First-principles data

Compound & Space group & Method & Highest zone-centre vibration of the computed cell [cm⁻¹] & Energy of mixing from SrGa4S7 and SrAl4S7 in the C2/c structure [meV/atom] \\
\hline
Sr₂Al₇GaS₁₄ & P1 & hybrid DFT (HSE06) & 525.2 & -0.127 \\